Simulation summary

trigonal Cd2MnI6 (P-31m), keeping the Ca2MnI6 lattice / HISS / computed band gap: 3.6 eV
orthorhombic PbCdS2 (Amm2) / hybrid DFT (HSE06) / computed band gap: 0.4 eV
cinnabar-type HgSe / DFT-LDA / computed band gap: 0.5 eV; vs observed: HgSe (F-43m): band gap 0.0 eV (zero-gap material)
trigonal In3P2As (P3m1) / hybrid DFT (HSE06) / computed band gap: 1.0 eV